Simulation summary

crystal, system, method, remark, reaction enthalpy at 298 K [kJ/mol]
gas-phase reaction Pt(acac)2 + NH3 → Pt(NH2)(acac) + Hacac, acac: acetylacetonato, CCSD(T)//PBE0-D3(BJ), not checked against measurements, 163.3